formula; symmetry; system; method; electron affinity χ [eV]
BaSrCuO3; #44; (010) slab, 8.1 Å thick film; LDA; 2.66
Sc3Ga2N5; #12; (100) slab, 13.5 Å thick film; PW91; 3.22
BiSb3SeTe5; Cm; (010) surface, 4.3 Å film; revPBE; 3.43
SiGe; #119; (100) slab, slab thickness 5.9 Å, H-passivated; r²SCAN; 3.21